First-principles data

Ca4Mg4Ru3H22 (space group #215); r²SCAN; electron density of states mass 0.67 m_e; effective density of conduction states at 300 K 1.4e+19 per cm³; distance to the next conduction band 0.11 eV; hole mass 9.8 m_e; hole density of states mass 22 m_e; effective density of valence states at 300 K 2.5e+21 per cm³
Sc11Pd4Ga9 (space group #65); r²SCAN; energy of formation -0.77 eV/atom
K2Zr3OF12 (space group R-3m); r²SCAN; electron density of states mass 29 m_e; effective density of conduction states at 300 K 3.8e+21 per cm³; distance to the next conduction band 0.00 eV; hole mass 45 m_e; hole density of states mass 22 m_e; effective density of valence states at 300 K 2.6e+21 per cm³
Nb5Mo4Au (space group P4/mmm); r²SCAN; states at the Fermi level per eV per atom of its element (Nb 4d) 0.91; states at the Fermi level per eV per atom of its element (Mo 4d) 0.63; states at the Fermi level per eV per atom of its element (Au 5d) 0.35
Mg2HfIn (space group #123); r²SCAN; volume 21.0 Å³/atom
SrTe3O8 (space group #84); r2SCAN shifted to the HSE06 gap; onset of direct absorption at 1 per μm 3.90 eV; calculated onset above band gap 0.18 eV; onset of direct absorption at 10 per μm 4.11 eV; direct absorption at 589 nm 0.00 per μm; efficiency of an ideal solar cell 0.5 μm thick by direct absorption 0.1 %
HfTa2Mo3 (space group #123); r²SCAN; interband ε2 (0.5 eV) 87; interband ε2 (0.75 eV) 41; interband ε2 (1 eV) 34; interband ε2 (1.25 eV) 28; interband ε2 (1.5 eV) 15; interband ε2 (2 eV) 13
ZrSnSe3 (space group Pnma); r2SCAN+rVV10; bulk over shear modulus 1.65; longitudinal sound speed 3.06 km/s; transverse sound speed 1.77 km/s; mean sound speed 1.96 km/s; Debye temperature 194 K; minimum lattice thermal conductivity 0.41 W/(m K)
C10H7BrN2 (space group #14); r2SCAN+SOC; valence spin splitting 0.00 meV; valence spin splitting coefficient α 0.00 eV Å; conduction spin splitting 0.00 meV; conduction spin splitting coefficient α 0.00 eV Å
SrLa2Rh4As4 (space group #47); r²SCAN; interband ε2 (3 eV) 10; interband ε2 (5 eV) 7.9
UNCl (space group P4/nmm); r²SCAN; shear modulus 47.6 GPa; Young's modulus 120 GPa; Poisson ratio 0.26; density 8.77 g/cm³; hydrostatic bulk modulus 79.2 GPa; universal anisotropy index 1.2
Ba2Sr6MnTi7O22 (space group #35); r2SCAN+U shifted to the HSE06 gap; refractive index at 589 nm (along a) 2.39; refractive index at 589 nm (along b) 2.38; refractive index at 589 nm (along c) 2.98